Calculated properties

| crystal | space group | case | functional | calculated Eg [eV] | experiment |
|---|---|---|---|---|---|
| InAlAs2 | P3m1 | - | QSGW | 1.7 | - |
| HfVSn₂S₈ | P3m1, #156 | ferromagnetic configuration | LDA | 0.0 | - |
| Mg₄Zn₃CdSe₈ | C2, #5 | under uniaxial strain of +4.5% in the [001] direction, other dimensions fixed | mBJ | 2.9 | - |
| VNi₃ | P6₃/mmc, #194 | in the VCu₃ lattice | LDA | 0.0 | - |
| Hg₃Mn₃Se₂Te₄ | P3m1, #156 | - | PBEsol | 0.0 | - |
| InB₃NP₃ | Pm, #6 | - | PBEsol | 0.0 | - |
| Nb₂RuAl₃ | P6₃/mmc, #194 | - | LDA | 0.0 | - |
| Cs₃H₂F | Immm, #71 | - | evGW0@r²SCAN | 5.5 | - |
| Cd₃HgS₄ | R3m, #160 | (112̄0) plane strained biaxially by +3%, remaining dimensions unchanged | HSE06 | 1.3 | - |
| bismuth tungsten oxide | C2/m, #12 | [010] axis strained uniaxially by -4.5% | GW (G₀W₀@r²SCAN) | 3.2 | - |
| Au₅In | P4/mmm, #123 | - | HSE06 | 0.0 | - |
| NpSn₃ | P4/mmm, #123 | (100) biaxial strain, ε = +0.5% | HSE06 | 0.0 | unstrained NpSn3 (phase not stated): band gap = 0 eV (metallic, no gap) |
| C8H6Te2 | P21/c | - | OFR2 | 2.1 | - |
| Sr₂MoCdO₆ | Fm3̄m, #225 | - | HSE06 | 3.6 | - |
| Sr₄N₂FI | R3̄m, #166 | in the Sr₄N₂FBr lattice | HSE06 | 2.8 | - |
| Mg3BN3 | P4/mmm | - | HSE12s | 1.4 | - |